* tetragonal Ca2Cu4As3P (#115): DFT (r2SCAN) calcium 3d density of states at the Fermi energy per eV per calcium atom 0.15, copper 3d density of states at the Fermi energy per eV per copper atom 0.19, arsenic 4s density of states at the Fermi energy per eV per arsenic atom 0.021, arsenic 4p density of states at the Fermi energy per eV per arsenic atom 0.48, phosphorus 3p density of states at the Fermi energy per eV per phosphorus atom 0.40
* Mg2OsH4 (Cmcm): DFT (r2SCAN) splitting of the top two valence bands 0.13 eV
* tetragonal Au5InGa (#123): DFT (r2SCAN) free-carrier plasma energy without interband screening 7.86 eV, unscreened plasma energy (minimum over polarisation directions) 7.69 eV, localized surface plasmon resonance quality factor −ε_1/ε_2 at 633 nm 1.6, solar absorptivity of the opaque material 20 %, visible light transmittance of a 10 nm film 33 %, hyperbolic bandwidth 0.00 eV
* LaIrP2 (R-3m): DFT (r2SCAN) NN Ir–P separation 2.46 Å, NN La–P separation 2.92 Å
* Fr2AmF7 (C2/c): DFT (r2SCAN) abs(m_spin) on Am (SOC) 3.51 μ_B, total spin moment (SOC included) 3.83 μB per formula unit
* monoclinic Rb5ThO5 (#12): DFT (r2SCAN) net magnetization 0.1 μB/atom
* orthorhombic La3B2N4 (#71): DFT (r2SCAN) shear modulus G 78.7 GPa, modulus of elasticity in tension 200 GPa, Poisson's ratio (μ) 0.27, density 6.40 g/cm3, hydrostatic bulk modulus 142 GPa, universal elastic anisotropy (A_U) 0.35 [lab value: density 6.43 g/cm³ (orthorhombic, single crystal, calculated from X-ray cell, X-ray diffraction)]
* tetragonal Ca2Rh5B2Sb (#127): DFT (r2SCAN) atomic volume 15 A^3/atom
* YSc3Hf (P-1): DFT (r2SCAN) shear modulus G 34.8 GPa, modulus of elasticity in tension 87.4 GPa, Poisson's ratio (μ) 0.25, density 5.20 g/cm3, hydrostatic bulk modulus 59.2 GPa, universal elastic anisotropy (A_U) 0.07
* orthorhombic Er3Ir3Ga8 (#71): DFT (r2SCAN) free-carrier plasma energy without interband screening 3.02 eV, unscreened plasma energy (minimum over polarisation directions) 2.26 eV, lowest bulk plasmon energy 14.92 eV, solar absorptivity of the opaque material 46 %, visible light transmittance of a 10 nm film 23 %, hyperbolic bandwidth 0.00 eV
* Sr4Au3Al (Pmm2): DFT (r2SCAN) 5d-projected electron count per Au site in the occupied bands 9.8, occupied Au 5d band centre relative to E_F -4.79 eV, 3p-projected electron count per Al site in the occupied bands 3.0, occupied Al 3p band centre relative to E_F -1.64 eV
* monoclinic CaAsP (#5): DFT (r2SCAN) enthalpy of formation -0.9 eV per atom